Computed values

clean distorted cubic-phase TaN(100), reaction Hf(OiPr)4 → C12H27HfO4* + H* (by C-H scission, on the surface's metal atoms; Hf(OiPr)4 = tetraisopropoxohafnium), cell footprint 1.54 nm² | RPBE//r2SCAN+rVV10 (remark: r2SCAN+rVV10 missed its lab check on barriers; a structure isn't fully relaxed; its electronic state is in doubt; the ideal slab's distortion is peculiar to this cell) | surface reaction barrier starting from the adsorbed state: 1.37 eV | ΔE‡ relative to the separated reactants: 0.80 eV
Pt(111) (clean surface), reaction C6H9* + H2 → hexyne + H* at a full inhibitor layer of 3-hexyne (bound by hexyne → C6H9* + ½ H2; 3.0 per nm²), cell footprint 1.67 nm² | rev-vdW-DF2//r2SCAN+rVV10 (remark: r2SCAN+rVV10 missed its lab check on layers' densities and losses) | surface reaction barrier starting from the adsorbed state: 0.68 eV | ΔE‡ relative to the separated reactants: 0.61 eV | largest on-path barrier, referenced to a local minimum along the path: 0.77 eV | reaction energy with the products still adsorbed, referenced to the separated reactants: -0.72 eV | ΔE, separated reactants → separated products: 1.30 eV | ΔE_des (gaseous product): 2.02 eV
GaN(0001), with OH on three in four of the top Ga atoms and H2O on the rest, reaction MoF6 → MoF5* + F*, 1.05 nm² cell | rev-vdW-DF2//r2SCAN+rVV10 (remark: r2SCAN+rVV10 missed its lab check on barriers; includes a surface proton's move; other bonds change too; the polar slab has an unscreened field; the saddle may be that of another motion; the slab has a lower form) | surface reaction barrier starting from the adsorbed state: 1.20 eV
W(110) with a (2×1) overlayer of 0.5 ML O in threefold hollow sites, reaction Ru(EtCp)2 → C14H17Ru* + H* (by C-H scission, on the surface's metal atoms; Ru(EtCp)2 = bis(ethylcyclopentadienyl)ruthenium), cell footprint 1.13 nm² | r2SCAN+rVV10 (remark: this method missed its lab check on barriers) | surface reaction barrier starting from the adsorbed state: 0.55 eV | ΔE‡ relative to the separated reactants: -0.49 eV
pristine (100) surface of TiN, reaction Ru(tmm)(CO)3 → Ru(tmm)(CO)2* + CO* (Ru(tmm)(CO)3 = tricarbonyl(trimethylenemethane)ruthenium) at a full inhibitor layer of pentanenitrile (bound by BuCN → C5H8N* + ½ H2; 2.8 per nm²), cell footprint 1.78 nm² | r2SCAN+rVV10 (remark: not checked against measurements; from a constrained structure, not a true saddle; its electronic state is in doubt) | surface reaction barrier starting from the adsorbed state: 1.36 eV
α-cristobalite SiO2(101) with a surface OCH3 density of 4.9 nm⁻², reaction C-H* + RuO4 → C-(RuO4·H)*, cell footprint 1.63 nm² | HSE06-D3(BJ)//r2SCAN+rVV10 (remark: r2SCAN+rVV10 missed its lab check on barriers; its electronic state is in doubt) | surface reaction barrier starting from the adsorbed state: 0.93 eV | ΔE‡ relative to the separated reactants: 0.44 eV
H-terminated Ge(100)-(2×1), one H per surface dimer atom, reaction Ge-H* + SnCl4 → Ge-SnCl3* + HCl, cell footprint 1.28 nm² | r2SCAN+rVV10 (remark: this method missed its lab check on barriers; an approximate top, which may be no true saddle) | surface reaction barrier starting from the adsorbed state: 1.09 eV | ΔE‡ relative to the separated reactants: 0.65 eV
hydroxylated m-ZrO2(-111), bridging OH coverage 4.5 nm⁻², reaction Ru(acac)2(CO)2 → Ru(acac)2(CO)* + CO (Ru(acac)2(CO)2 = bis(acetylacetonato)dicarbonylruthenium), cell footprint 1.33 nm² | ωB97M-V//r2SCAN+rVV10 (remark: r2SCAN+rVV10 missed its lab check on barriers; crowded by its periodic images; includes a rearrangement of the surface; the adsorbed molecule has a nearly broken bond) | surface reaction barrier starting from the adsorbed state: 2.50 eV
β-Si3N4(0001) with 6.0 OH/nm² and 6.0 NH/nm², reaction O-H* + Mo(PhEt)2 → O-Mo(PhEt)(PhEt·H)* (Mo(PhEt)2 = bis(ethylbenzene)molybdenum), cell footprint 1.50 nm² | HSE06-D3(BJ)//r2SCAN+rVV10 (remark: r2SCAN+rVV10 missed its lab check on barriers; a lower path may exist; the slab has a lower form) | surface reaction barrier starting from the adsorbed state: 1.64 eV | ΔE‡ relative to the separated reactants: 0.65 eV
bare Ru(10-10), reaction Hf(NMe2)4 → C8H23HfN4* + H* (by C-H scission; Hf(NMe2)4 = tetrakis(dimethylamido)hafnium), 0.92 nm² cell | rev-vdW-DF2//r2SCAN+rVV10 (remark: r2SCAN+rVV10 missed its lab check on barriers; crowded by its periodic images; its electronic state is in doubt; r2SCAN+rVV10's magnetism here may be an artefact) | surface reaction barrier starting from the adsorbed state: 0.26 eV | ΔE‡ relative to the separated reactants: -3.85 eV
amorphous Al2O3 with 7.2 OH per nm², carrying the product of O-H* + MoCp2H2 → O-MoH2(C5H5)* + CpH, reaction MoH2(C5H5)* + H2 → MoH3(C5H5)* + H* (with that H on an atom that held the fragment), 1.11 nm² cell | r2SCAN+rVV10 (remark: not checked against measurements; one patch of a glass that a learned potential made; the slab has a lower form) | surface reaction barrier starting from the adsorbed state: 1.08 eV | ΔE‡ relative to the separated reactants: 0.98 eV | reaction energy with the products still adsorbed, referenced to the separated reactants: 0.43 eV
Co(0001) (clean surface), reaction C4H10O3P* → C4H10O2P* + O* at a full inhibitor layer of butylphosphonic acid (bound by BuPO3H2 → PC4H10O3* + ½ H2; 5.4 per nm²), cell footprint 1.47 nm² | r2SCAN+rVV10 (remark: this method missed its lab check on layers' densities and losses) | activation energy barrier: 1.66 eV
Si0.5Ge0.5(100) with OH on the Si end and H on the Ge end of each dimer, placed on alternate sides of the row, reaction Ge-H* + MoOCl4 → Ge-Cl* + MoHOCl3, cell footprint 1.22 nm² | HSE06-D3(BJ)//r2SCAN+rVV10 (remark: r2SCAN+rVV10 missed its lab check on barriers; an electron probably moves on adsorption; one random arrangement of the alloy) | surface reaction barrier starting from the adsorbed state: 1.11 eV
Ir(111) (clean surface), reaction SiC5H14N* → SiC4H12N* + CH* + H* at a full inhibitor layer of (dimethylamino)trimethylsilane (bound by SiMe3(NMe2) → SiC5H14N* + ½ H2; 1.9 per nm²), cell footprint 1.59 nm² | r2SCAN+rVV10 (remark: this method missed its lab check on layers' densities and losses) | activation energy barrier: 0.43 eV
amorphous WO3 with 4.1 OH/nm² (model of the native oxide on W), reaction O-H* + Mo(PhEt)2 → O-Mo(PhEt)(PhEt·H)* (Mo(PhEt)2 = bis(ethylbenzene)molybdenum), cell footprint 1.46 nm² | r2SCAN+rVV10 (remark: this method missed its lab check on barriers; a lower path may exist; a spin crossing wasn't calculated; an electron probably moves on adsorption; one patch of a glass that a learned potential made; the adsorbed molecule is an ion; the path was followed in a higher electronic state) | surface reaction barrier starting from the adsorbed state: 1.13 eV
hydroxylated hexagonal La2O3(0001), with 10.0 OH per nm², reaction [C4H9S]* + Ru(EtCp)2 → EtCp* + [C4H9S]Ru(EtCp) (Ru(EtCp)2 = bis(ethylcyclopentadienyl)ruthenium) at a full inhibitor layer of butanethiol (bound by BuSH + OH* → C4H9S* + H2O; 5.8 per nm²), 1.20 nm² cell | HSE06-D3(BJ)//r2SCAN+rVV10 (remark: not checked against measurements; crowded by its periodic images; from a constrained structure, not a true saddle; the slab has a lower form; the surface has many forms, and lower ones may exist) | surface reaction barrier starting from the adsorbed state: 10.90 eV
wurtzite CoO(0001) with 5.7 bridging OH per nm² (a model of cobalt's native oxide), carrying the product of MoO2Cl2 → MoO2Cl* + Cl*, reaction MoO2Cl* + H2 → MoHOCl(OH)*, 1.40 nm² cell | HSE06-D3(BJ)//r2SCAN+rVV10 (remark: not checked against measurements; other bonds change too) | surface reaction barrier starting from the adsorbed state: 1.83 eV | ΔE‡ relative to the separated reactants: 1.97 eV | reaction energy with the products still adsorbed, referenced to the separated reactants: 0.43 eV
monoclinic HfO2(001) after amination to coverages of 3.8 nm⁻² bridging NH2 and 3.8 nm⁻² bridging OH, reaction N-H* + Ru(tmm)(CO)3 → N-Ru(CO)3(tmm·H)* (Ru(tmm)(CO)3 = tricarbonyl(trimethylenemethane)ruthenium), cell footprint 1.06 nm² | r2SCAN+rVV10 (remark: this method missed its lab check on barriers; a lower, reacted state exists; the slab has a lower form) | surface reaction barrier starting from the adsorbed state: 1.59 eV
Cu(100) (clean surface), reaction C5H14NSi* → CH2* + C4H12NSi* at a full inhibitor layer of (dimethylamino)trimethylsilane (bound by SiMe3(NMe2) → SiC5H14N* + ½ H2; 2.0 per nm²), cell footprint 1.01 nm² | optB88-vdW//r2SCAN+rVV10 (remark: r2SCAN+rVV10 missed its lab check on layers' densities and losses; an unconfirmed saddle) | activation energy barrier: 1.08 eV
disordered RuO2 adlayer on Ru(0001) with surface OH coverage of 3.8 per nm² (model of native RuOx on Ru), reaction C4H9S* → C4H8 + S* + H* at a full inhibitor layer of butanethiol (bound by BuSH + OH* → C4H9S* + H2O; 3.8 per nm²), cell footprint 1.57 nm² | rev-vdW-DF2//r2SCAN+rVV10 (remark: r2SCAN+rVV10 missed its lab check on layers' densities and losses; its electronic state is in doubt; one patch of a glass that a learned potential made) | activation energy barrier: 1.68 eV | reaction energy to the adsorbed products: 0.93 eV | ΔE_rxn (separated products): 1.57 eV | ΔE_des (gaseous product): 0.65 eV
pristine (110) surface of NiAl, reaction Ru(EtCp)2 → Ru(EtCp)* + EtCp* (Ru(EtCp)2 = bis(ethylcyclopentadienyl)ruthenium), cell footprint 0.92 nm² | r2SCAN+rVV10 (remark: this method missed its lab check on barriers; a lower path may exist; crowded by its periodic images) | surface reaction barrier starting from the adsorbed state: 1.98 eV | ΔE‡ relative to the separated reactants: 1.05 eV
bare WC(0001), ending in W, reaction Hf(NEtMe)4 → C12H31HfN4* + H* (by C-H scission; Hf(NEtMe)4 = tetrakis(ethylmethylamido)hafnium), 0.88 nm² cell | r2SCAN+rVV10 (remark: this method missed its lab check on barriers; a lower, reacted state exists; crowded by its periodic images) | surface reaction barrier starting from the adsorbed state: 0.41 eV
Si(100)-(2×1) surface with one OH and one H per dimer and all OH groups aligned on one side of the row, reaction Si-H* + Ru(tmm)(CO)3 → Si-Ru(CO)3(tmm·H)* (Ru(tmm)(CO)3 = tricarbonyl(trimethylenemethane)ruthenium), cell footprint 1.18 nm² | optB88-vdW//r2SCAN+rVV10 (remark: r2SCAN+rVV10 missed its lab check on barriers; from a constrained structure, not a true saddle) | surface reaction barrier starting from the adsorbed state: 1.68 eV | ΔE‡ relative to the separated reactants: 1.00 eV
Mo(110) (clean surface), reaction C11H19O2* + H2 → Hthd + H* at a full inhibitor layer of 2,2,6,6-tetramethyl-3,5-heptanedione (enol) (bound by Hthd → C11H19O2* + ½ H2; 1.3 per nm²), cell footprint 1.54 nm² | optB88-vdW//r2SCAN+rVV10 (remark: r2SCAN+rVV10 missed its lab check on layers' densities and losses; a bond of the adsorbed molecule is much longer than in the gas; a higher saddle may lie on the way) | surface reaction barrier starting from the adsorbed state: 1.15 eV
AlN(0001) with every outermost Al atom capped by NH2 or NH3 in a 3:1 ratio, after MoO2Br2 reacts at N-H* to give N-MoO2Br* and HBr, reaction MoO2Br* + H2 → MoHO2* + HBr, cell footprint 1.00 nm² | optB88-vdW//r2SCAN+rVV10 (remark: not checked against measurements; an unconfirmed saddle; the polar slab has an unscreened field; the precursor's own reaction is doubtful) | surface reaction barrier starting from the adsorbed state: 1.56 eV | ΔE‡ relative to the separated reactants: 1.45 eV
model native oxide of Mo: a-MoO3, 4.1 OH nm⁻², reaction O-H* + Ru(EtCp)(dmpd) → O-Ru(dmpd)* + EtCpH (Ru(EtCp)(dmpd) = (2,4-dimethylpentadienyl)(ethylcyclopentadienyl)ruthenium), cell footprint 1.46 nm² | r2SCAN+rVV10 (remark: this method missed its lab check on barriers; a spin crossing wasn't calculated; an approximate top, which may be no true saddle; an electron probably moves on adsorption; its electronic state is in doubt; one patch of a glass that a learned potential made; the adsorbed molecule is an ion; the path was followed in a higher electronic state) | surface reaction barrier starting from the adsorbed state: 1.54 eV
amorphous TiO2 with 4.1 OH per nm², carrying the product of O-H* + Ru(PhEt)(Et-chd) → O-Ru(PhEt)(Et-chd·H)*, reaction Ru(PhEt)(Et-chd·H)* + H2 → Ru(Et-chd·H)(H2)* + PhEt (with the co-reactant's H-H bond parted), 1.46 nm² cell | r2SCAN+rVV10 (remark: not checked against measurements; a lower path may exist; an approximate top, which may be no true saddle; one patch of a glass that a learned potential made; the precursor's own reaction is doubtful) | surface reaction barrier starting from the adsorbed state: 1.28 eV | ΔE‡ relative to the separated reactants: 1.19 eV